Computed values

Task: estimate the r2SCAN+rVV10 result for a free-standing (111) film of 3 cation layers cut from brookite (Pbca) TiO2 (indexed on a 9.2 × 5.4 × 5.1 Å cell, bare) (remark: not checked against measurements; these methods wrongly put other TiO2 phases below rutile).
Answer: E − E_bulk(rutile, P42/mnm) 444.4 meV per cation and total energy of the uncleaved crystal relative to that of bulk rutile (space group P42/mnm) -15.8 meV per cation